Computed values

Compound  Theory  Remark  ΔE$_{diss}$(0 K) [eV]
Zr(O)H$_{2}$ → ZrH$_{2}$ + O (gas phase)  B2GP-PLYP-D3(BJ)//ωB97X-D3(BJ)  not checked against measurements  8.05